Formula & Space group & System & Theory & Remark & Result \\
\hline
H$_6$FeO$_3$F$_3$ & R3m & - & HSE06 & not the ground state & magnetic moment 0.4 μB per atom \\
stannite-type SnHgCu$_2$S$_4$ & - & under uniaxial strain of -1.5% in the [100] direction & PBEsol & - & volume per atom 21 Å³/atom \\
Ti$_2$RuNi$_2$Si$_5$ (titanium ruthenium nickel silicide) & I4mm & I4mm site ordering, fraction of unlike pairs = 69% & r²SCAN+rVV10 & - & calculated bandgap energy 0.0 eV \\
Pd-Li compound Pd$_5$Li & Cmmm & - & PBEsol & - & volume per atom 14 Å³/atom \\
MgCaSrPAs & Cmc2$_1$ & +2.4% (100) biaxial strain & PBEsol+D3(BJ) & doubtful & conduction-band effective mass 0.35 m0 \\
Mg-Sc-Ir compound MgSc$_2$Ir & P4/mmm & +0.5% (110) biaxial strain & OFR2 & - & mean density of states in a window of roughly ±0.2 eV centred on E$_F$ 0.573 states/eV per atom; ⟨v$_F$⟩ 4.049 10⁵ m/s; total energy per atom referenced to zero strain 0.218 meV/atom; average in-plane stress (tensile positive) 0.501 GPa \\
SrCrF$_6$ (strontium chromium fluoride) & R$\bar{3}$m & - & BLYP & - & magnetic moment 0.2 μB per atom \\
Zr$_8$C$_4$N & P$\bar{4}$m2 & - & SevenNet-l3i5 (machine-learned potential) & - & Voigt–Reuss–Hill shear modulus 84.64 GPa; Young's modulus E in the Hill approximation 217.2 GPa; c$_{11}$ 349.8 GPa; c$_{12}$ 90.02 GPa; c$_{13}$ 93.87 GPa; c$_{33}$ 257.9 GPa \\
Lu-Y-Mg compound LuYMg$_6$ & P4/mmm & at the lattice parameters of LuYIn$_6$ & r2SCAN & - & calculated bandgap energy 0.0 eV \\
Sn$_2$ZnN (tin zinc nitride) & P6$_3$/mmc & - & LAK & - & calculated bandgap energy 0.0 eV \\
Pt4Cu3Al & I4/mmm & -2% biaxial strain in the (001) plane & PBEsol & - & calculated bandgap energy 0.0 eV \\
Mn-Au-Cu compound MnAu$_8$Cu$_2$ & C2/m & -0.75% (100) biaxial strain & PET-OMat-S (machine-learned potential) & - & volume per atom 17 Å³/atom \\